crystal	system	functional	remark	adsorption energy (negative if bound) [eV]
SiH3(NMe2) adsorbed on bare Si(100), with buckled dimers (p(2×2))	coverage 0.85 per nm², intact	r2SCAN+rVV10 in VASP	this method missed its lab check; at best metastable, as a reacted form is lower in r2SCAN+rVV10	-1.82